Calculated properties

Formula, System, Method, Remark, TS Rh···N distance (bond cleavage) [Å], "dTS(C-O), forming bond [Å]", Magnitude of the imaginary frequency at the transition state in the rigid-slab approximation [1/cm], net adsorbate charge at the transition state from Bader analysis [e], Zero-point vibrational energy correction to the forward reaction barrier [eV]
the reaction Rh(Me-amd)(CO)2* + O* → Rh(CO)2* + CH3NC(CH3)(O)NCH3* on Rh(111) precovered with 10.2 O per nm², "1.57 nm² cell, Me-amd: N,N'-dimethylacetamidinate", rev-vdW-DF2, "the barrier may be too high, as the path starts above the reactants' lowest state; DFT didn't follow the whole path", 3.25, 1.71, 421, -0.26, -0.06